[r²SCAN] Ca2IrO4 [Pbca]: absolute value of eQV_zz/h at the iridium nucleus = 371 MHz, highest NQR transition frequency for Ir = 197 MHz
[r²SCAN] Sr3Au2Ga9 [Immm]: V_zz(Au) = -8.37 ×10²¹ V/m², quadrupole asymmetry parameter for gold = 0.69, absolute value of eQV_zz/h at the gold nucleus = 111 MHz, highest NQR transition frequency for Au = 59.5 MHz
[r²SCAN with spin–orbit coupling] TiTaMn [Imma]: Ti orbital magnetic moment (spin quantization axis along c) = -0.037 μB, Mn orbital magnetic moment (spin quantization axis along c) = -0.016 μB, Ti orbital moment for magnetization along the a axis = -0.031 μB
[r²SCAN+rVV10] AuGaSe2 [I-42m], 197Au Mössbauer spectrum: Au quadrupole splitting = -5.60 mm/s, V_zz(Au) = -50.3 ×10²¹ V/m², quadrupole asymmetry parameter for gold = 0.55
[r²SCAN+rVV10] hexagonal cadmium sulfide (11-20) on silica(110) (I-42d): work of separation (WoS) = 0.22 J/m^2, closest atomic contact across the interface = 2.53 Å, dipole potential step across the interface = 0.55 eV
[r²SCAN+rVV10 with HSE06 band edges] RhSF [P3m1], interstitial Rh, in the growth that favours it most: formation energy in the +2 charge state with the Fermi level at the valence band maximum = 0.08 eV
[r²SCAN] Hf6FeTe2 [P-62m]: average on-site plus induced spin moment μ_s per Fe = 0.65 μB
[r²SCAN] Zr6BCl14 [Cmce]: net magnetization = 0.00 μ_B/atom
[r²SCAN] LaMnGa6 [P4/mmm]: elastic modulus c44 = 9.4 GPa
[r²SCAN with spin–orbit coupling] La3Fe4Ga4 [I-43m]: magnetocrystalline anisotropy energy per unit volume = 0.16 MJ/m³, magnetocrystalline anisotropy (MCA) = 0.057 meV per magnetic atom
[r²SCAN+rVV10 with HSE06 band edges] arsenene/MgAl2Se4 heterobilayer (remark: this method failed a lab check: barrier for holes): hole barrier from MgAl2Se4 into arsenene = 0.284 eV
[r²SCAN] Ca6PtAu [Amm2]: V_zz(Pt) = 8.12 ×10²¹ V/m², quadrupole asymmetry parameter for platinum = 0.07, V_zz(Au) = 10.5 ×10²¹ V/m², quadrupole asymmetry parameter for gold = 0.01, absolute value of eQV_zz/h at the gold nucleus = 139 MHz, highest NQR transition frequency for Au = 69.4 MHz
[r²SCAN+U+rVV10] TlFe2AuCl8 [P-1]: electron effective mass for density of states calculations = 16 mₑ, conduction band effective density of states N_c at 300 K = 1.7e+21 per cm³, ΔE to next CB (same spin) = 0.00 eV, m_h = 13 mₑ, density-of-states mass m_d* for holes = 9.3 mₑ, N_v at 300 K = 7.1e+20 per cm³
[r²SCAN] CuBSe2 [C2/m]: lowest plasmon frequency = 18.84 eV
[GW (G0W0 from r²SCAN)] Cu2MgSiTe4 [I-42m]: theoretical energy gap = 1.71 eV
[r²SCAN+rVV10] cubic actinium dihydride (110) on chalcopyrite magnesium germanium phosphide (001) (remark: this method failed a lab check: work of separation): work of separation (WoS) = 2.15 J/m^2
[r²SCAN] Ti6IrGa5 [Immm], 193Ir Mössbauer spectrum: Ir quadrupole splitting = -3.71 mm/s, V_zz(Ir) = -23.9 ×10²¹ V/m², quadrupole asymmetry parameter for iridium = 0.24
[r²SCAN] NbNi5 [F-43m]: Curie temp. = 44 K, mean-field ordering temperature = 79 K, Weiss temperature θ_W = 79 K, magnon bandwidth = 283 meV
[r²SCAN with spin–orbit coupling] Fe3Co [Cmmm]: magnetocrystalline anisotropy energy per unit volume = 0.010 MJ/m³, magnetocrystalline anisotropy (MCA) = 0.0007 meV per magnetic atom
[r²SCAN] HfMnP [Pnma]: Curie temp. = 525 K, mean-field ordering temperature = 740 K, Weiss temperature θ_W = 740 K, stiffness constant D in the magnon dispersion E = Dq² = 473 meV Å², A_exch = 9.1 pJ/m
[r²SCAN] AuSc3N2 [P63/mmc]: V_zz(Au) = -26.1 ×10²¹ V/m², quadrupole asymmetry parameter for gold = 0.00, absolute value of eQV_zz/h at the gold nucleus = 346 MHz, highest NQR transition frequency for Au = 173 MHz
[HSE06] CaAlTeO6 [P-31c]: maximum absolute site-projected moment within O spheres = 0.38 μB
[r²SCAN with HSE06 band edges] hexagonal BaAl2O4 [P63], La on Ba's site, site 2a at 0 0 0, in the growth that favours it most (remark: further charges may be stable): formation energy in the +1 charge state with the Fermi level at the valence band maximum = -3.73 eV
[r²SCAN with spin–orbit coupling] Ba2Zn2Sb2O [P63/mmc] (remark: The undoped crystal's own electrons and holes change the coefficient by 10 μV/K or more up to 10¹⁹ per cm³ at 900 K, and the second set's often at heavier doping and lower temperature too. Those values hang on the gap, and on giving electrons and holes the same relaxation time. r2SCAN usually makes a gap too narrow. HSE06 gives these bands a gap of 0.85 eV): 300 K conductivity-to-relaxation-time ratio (undoped) = 6.7e-06 ×10¹⁸ per Ω m s
[r²SCAN with spin–orbit coupling] ScCo2Al [Fm-3m]: magnetocrystalline anisotropy energy per unit volume = -0.52 MJ/m³, magnetocrystalline anisotropy (MCA) = -0.086 meV per magnetic atom
[r²SCAN] Hf2RuAu [P4/mmm]: V_zz(Hf) = 0.96 ×10²¹ V/m², absolute value of eQV_zz/h at the hafnium nucleus = 77.8 MHz, highest NQR transition frequency for Hf = 16.7 MHz, V_zz(Ru) = 0.99 ×10²¹ V/m²
[r²SCAN+U+rVV10] Tl2VCl6 [I4/mmm]: number of 6s electrons per thallium atom in filled states = 2.0, centre of gravity of the occupied Tl 6s states with respect to the top of the valence band = -2.99 eV, number of 6p electrons per thallium atom in filled states = 0.7, number of 3d electrons per vanadium atom in filled states = 3.3, centre of gravity of the occupied V 3d states with respect to the top of the valence band = -2.77 eV, number of 3p electrons per chlorine atom in filled states = 5.4
[r²SCAN with spin–orbit coupling] Mn3Cr3Se8 [R-3m]: Cr orbital magnetic moment (spin quantization axis along c) = -0.002 μB, Cr orbital moment for magnetization along the a axis = -0.003 μB
[r²SCAN] SrCaPtAu [Amm2], 197Au Mössbauer spectrum: Au quadrupole splitting = 2.22 mm/s, V_zz(Au) = 20.9 ×10²¹ V/m², quadrupole asymmetry parameter for gold = 0.04
[r²SCAN with spin–orbit coupling] YMnCuSi2 [I-4m2]: Mn orbital magnetic moment (spin quantization axis along c) = 0.009 μB, Mn orbital moment for magnetization along the a axis = 0.015 μB
[r²SCAN+rVV10 shifted to the HSE06 gap] Li3PuCl8 [R-3m]: n(E ⊥ c) at 589 nm = 1.56, RI at 589 nm (along c) = 1.80
[r²SCAN] sodium yttrium sulfide [R-3m]: h⁺ polaron eff. mass = 1.7 mₑ